Computed values

TlInUCl₆ (space group P3̄1c) by r²SCAN+U shifted to the HSE06 gap -> calculated absorption edge offset above Eg 0.69 eV, threshold energy for direct absorption of 10 per micrometer 5.06 eV, direct optical absorption coefficient α at λ = 589 nm 0.00 per μm, ideal PCE at 0.5 μm absorber thickness (direct transitions only) 2.7 %
La3AsS5Br2 (space group Cc) by r²SCAN+rVV10 -> atomic volume 26 Å^3/atom
Sr₄Ca₂Bi₅ (space group Ibam) by r²SCAN+rVV10 -> bare plasma frequency ωpl 1.41 eV, RMS Fermi velocity 2.79 ×10⁵ m/s, ρ0λ product 78.7 ×10⁻¹⁶ Ω m², minimum unscreened plasma frequency 1.03 eV, largest principal plasma frequency 1.89 eV, product of resistivity and electron mean free path along the most favourable axis 46.9 ×10⁻¹⁶ Ω m²
C₁₂H₈B₂I₂ (space group C2/m) by r²SCAN+rVV10 shifted to the HSE06 gap -> long-wavelength refractive index 2.06, high-frequency dielectric constant 4.24, refractive index at a wavelength of 589 nm 2.25, long-wavelength Δn 0.531, birefringence at 589 nm 0.728, threshold energy for direct absorption of 1 per micrometer 2.48 eV
Sr₂Rh₄ZnSb₃ (space group P4̄m2) by r²SCAN -> DOS at EF with SOC 0.66 per eV per atom
MgIrCu (space group Imma) by r²SCAN -> minimum Cu–Cu interatomic distance 2.42 Å, distance between the nearest iridium and copper atoms 2.52 Å, distance between the nearest magnesium and iridium atoms 2.90 Å
C₁₀H₁₀BrClN₂OS (space group P1̄) by r²SCAN+rVV10 -> Vzz(O) -14.4 ×10²¹ V/m², (Vxx − Vyy)/Vzz at the O site 0.17, O NQCC (absolute value) 8.92 MHz, highest zero-field quadrupole resonance frequency of the O nuclei 2.66 MHz, Vzz(S) 20.3 ×10²¹ V/m², (Vxx − Vyy)/Vzz at the S site 0.80
LiInW₂O₈ (lithium indium tungstate) (space group C2/c) by r²SCAN -> In NQCC (absolute value) 67.0 MHz, highest zero-field quadrupole resonance frequency of the In nuclei 10.9 MHz, Vzz(W) 19.4 ×10²¹ V/m², (Vxx − Vyy)/Vzz at the W site 0.65
SrRuRhAs₂ (space group I4̄m2) by r²SCAN -> perceptual lightness L* 72, CIE a* 1, CIELAB b* 4, chroma (C*ab) 4
RbSrBiBr₆ (space group P3̄1c) by HSE06 -> calculated band gap Eg 4.7 eV
C₁₄H₁₈F₂N₆O₆ (space group P1̄) by r²SCAN+rVV10 -> n(C 2p) per atom summed over filled states 2.4, normalized first moment of the occupied C 2p projected density of states about the VBM -5.44 eV, n(H 1s) per atom summed over filled states 0.6, normalized first moment of the occupied H 1s projected density of states about the VBM -6.03 eV, n(O 2p) per atom summed over filled states 4.7, normalized first moment of the occupied O 2p projected density of states about the VBM -3.62 eV
Ag₂In₂GeS₆ (space group Cc) by HSE06 -> calculated band gap Eg 2.1 eV [measured: band gap = 2.3 eV (monoclinic)]
ScRu₄Ga₃ (space group Pmmm) by r²SCAN -> magnetic moment per atom 0.1 μB per atom
SrPdZn11 (space group C2/m) by r²SCAN -> ε′(633 nm) -15, imaginary part of the dielectric constant at a wavelength of 633 nm 19
TiNi₂Pt₉ (space group P4/mmm) by r²SCAN -> magnetic moment per atom 0.0 μB per atom
Cs₃Au₂F (space group Cmcm) by HSE06 -> calculated band gap Eg 2.6 eV
V₄Sn₂CN (space group P3̄m1) by r²SCAN -> Vzz(Sn) -28.7 ×10²¹ V/m², (Vxx − Vyy)/Vzz at the Sn site 0.00, Vzz(C) 0.09 ×10²¹ V/m², (Vxx − Vyy)/Vzz at the C site 0.00, Vzz(N) -0.28 ×10²¹ V/m², (Vxx − Vyy)/Vzz at the N site 0.00
SrCdSi (space group P63/mmc) by r²SCAN -> ε′(633 nm) 6.3, imaginary part of the dielectric constant at a wavelength of 633 nm 29
BaCu₂BS₄ (space group I4̄2m) by HSE06 -> calculated band gap Eg 0.0 eV
C₈H₁₃NO₃S (space group P2₁) by HSE06 -> calculated minimum direct band gap 5.25 eV, calculated energy gap including spin-orbit interaction 5.22 eV
Ca₂PN₃ (space group Cmce) by r²SCAN -> mean net atomic charge of Ca from Bader analysis 1.50 e, mean net atomic charge of P from Bader analysis 3.51 e, mean net atomic charge of N from Bader analysis -2.17 e
SrZnIn₃ (space group Cmcm) by r²SCAN -> optical absorption per unit volume of a small spherical particle in water between 400 and 700 nm 11 μm²/μm³, optical absorption per unit volume of a small spherical particle in water between 700 and 1350 nm 4.5 μm²/μm³
CaIrGaSn (space group C2/m) by r²SCAN -> electronic DOS at the Fermi energy 0.41 per eV per atom
Pd₈Ge₂Sb (space group C2/m) by r²SCAN -> Sb NQCC (absolute value) 133 MHz, highest zero-field quadrupole resonance frequency of the Sb nuclei 36.8 MHz